Calculated properties

Calculations on the S-Zr pair (SO–ZrHf) in monoclinic hafnium dioxide in P21/c (most stable configuration of each charge state) with DD-r2SCAN (remark: not checked against measurements) yield a lowest principal value of the elastic dipole (positive if it expands the crystal) (charge +2, Fermi level at the valence band top) of 4.5 eV, a middle principal value of the elastic dipole (positive if it expands the crystal) (charge +2, Fermi level at the valence band top) of 11.9 eV and a highest principal value of the elastic dipole (positive if it expands the crystal) (charge +2, Fermi level at the valence band top) of 20.1 eV.